Lu2MnTcO6 (P21/c) | r2SCAN+U | formation energy -2.91 eV/atom
LiCaVO₄ (Ima2, #46) | DFT-r2SCAN | formation energy -2.85 eV/atom
WCo₃B₂ (P6/mmm, #191) | DFT-r2SCAN | shear modulus 186 GPa | Young's modulus 469 GPa
ordered EuSb₀.₅As₀.₅ (R-3m, #166) | r2SCAN+U, with Eu²⁺ and U = 5 eV | position of the lowest empty 4f level by r2SCAN+U 9.5 eV | position of the highest filled 4f level by r2SCAN+U -0.7 eV